Calculated properties

compound, symmetry, case, functional, result
sodium gallium iodide Na₃GaI₄, I4/mmm, uniaxial [110] strain of -1.5%, HSE06, "calculated smallest direct gap 2.675 eV; energy relative to the unstrained cell 0.487 meV/atom; uniaxial stress, positive in tension -0.247 GPa"
gallium fluoride Ga₂F₃, C2/m, pressurized to 8 GPa, HSE06, calculated smallest direct gap 3.600 eV